hexagonal La2O3 (space group P-3m1), Si on La's site, charge 0, spin 1/2, about Cs symmetry, nucleus: La with 7 O at 2.35 to 2.76 Å, 4.06 Å from the atom with the most spin, mean of 2 alike by DFT-HSE06 (remark: hardly checked against measurements for such a metal; this charge is never the stable one; probably depends on the cell's size; the orbital term is left out, and may be large; the isotropic part lacks core polarization) -> smallest-magnitude principal value of the ¹³⁹La hyperfine tensor 12.4 MHz, ¹³⁹La A-tensor principal component (intermediate in magnitude) 12.9 MHz, largest-magnitude principal value of the ¹³⁹La hyperfine tensor 13.3 MHz
ordered Hf₀.₅Zr₀.₅O₂ (space group Pc), La-Y pair (La(Hf)–Y(Zr)), polar orthorhombic phase, Hf and Zr in alternate (001) planes, charge -1, spin 1/2, about C1 symmetry, nucleus: La with 8 O at 2.22 to 3.07 Å, part of the defect, 4.71 Å from the atom with the most spin by DFT-HSE06 (remark: this charge is never the stable one; the defect's images may have set the spin's place; the isotropic part lacks core polarization) -> smallest-magnitude principal value of the ¹³⁹La hyperfine tensor 10.9 MHz, ¹³⁹La A-tensor principal component (intermediate in magnitude) 11.1 MHz, largest-magnitude principal value of the ¹³⁹La hyperfine tensor 66.1 MHz